Simulation summary

Compound & Space group & System & Functional & Cell parameter a [Å] & Average distance from the dopant site to its 6 nearest neighbors [Å] & per-atom volume change ΔV/V$_0$ [%] \\
\hline
SrSiO3 & Pm-3m & Re substituting for Si, 1 in 8 & r²SCAN & 3.704 & 1.990 & 3.873 \\